First-principles data

Crystal & Case & Functional & Remark & Arrhenius activation energy for reaction from the adsorbed state (250 °C) [eV] & log10 of the first-order rate constant for reaction of the adsorbed species, in s⁻¹, at 250 °C & Decadic logarithm of the reaction probability per incident molecule at 250 °C \\
\hline
amorphous SiO₂ film surface with an areal OH density of 4.1/nm² & reaction O-H* + Hf(MeCp)2Me2 → O-Hf(MeCp)2Me* + CH4 (Hf(MeCp)2Me2 = dimethylbis(methylcyclopentadienyl)hafnium) at a full inhibitor layer of (dimethylamino)trimethylsilane (bound by SiMe3(NMe2) + H* → SiC3H9* + C2H7N; 2.8 per nm²), lateral cell area 1.45 nm², under 10 Pa of gas & transition-state theory on HSE06-D3(BJ)//r2SCAN+rVV10 & not checked against measurements; from a constrained structure, not a true saddle; one patch of a glass that a learned potential made; the slab has a lower form; with estimated vibrations & 2.43 & -11.2 & -23.7 \\